DFT results

HSE06 hybrid DFT gives a substitutional Pd atom (PdSi) in silicon (charge +1, spin 1/2, about C3v symmetry, nucleus: Si with 4 Si at 2.35 to 2.36 Å, 5.85 Å from the atom with the most spin, mean of 3 alike) (remark: the isotropic part lacks core polarization) a principal ²⁹Si hyperfine value (smallest in size) of -4.98 MHz, a principal ²⁹Si hyperfine value (middle in size) of -5.19 MHz and a principal ²⁹Si hyperfine value (largest in size) of -10.0 MHz.